DFT results

1. rhombohedral Os5Ru4As6 in R3: r²SCAN density of states N(E) averaged over approximately E_F ± 0.4 eV 0.678 states/eV per atom, enthalpy of mixing ΔH_mix from the P-3m1 end members Ru3As2 and Os3As2 1.653 meV per atom
2. monoclinic TiVSi4 in C2/m: r2SCAN+D3(BJ) density of states N(E) averaged over approximately E_F ± 0.4 eV 0.410 states/eV per atom